DFT results

With EAM (force field), we obtain for MgPd4Au4 (space group I4/mmm, no. 139) a min. optical phonon freq. at Γ (imag. as negative) of 63.87 1/cm.

With MACE-MPA-0 (machine-learned potential), we obtain for URuAl5 (space group P4/mmm) (remark: not the ground state) a min. optical phonon freq. at Γ (imag. as negative) of 126.6 1/cm.